First-principles data

C16H24Cl2N2O4 (P-1), biaxially strained by +2% in the (001) plane | PET-OMAD-S+D3(BJ) (machine-learned potential) | energy relative to the unstrained cell: 0.321 meV/atom | mean in-plane stress, positive in tension: 0.321 GPa